Simulation summary

Q: What does DFT (r2SCAN) give for H at the fcc Cu Σ7 (111) twist GB (interstitial dopant, areal concentration 2.58×10¹⁸ m⁻²) (remark: the solute changed the boundary's structure)?
A: The d_min(H-Cu) is 1.87 Å, the q_Bader(H solute) is -0.28 e and the additional expansion perpendicular to the boundary plane vs. the clean boundary is 0.03 Å.